DFT results

According to SevenNet-l3i5 (machine-learned potential), Ru$_2$GdKO$_6$ in P4/mmm, #123 has an energy of formation of -1.61 eV/atom.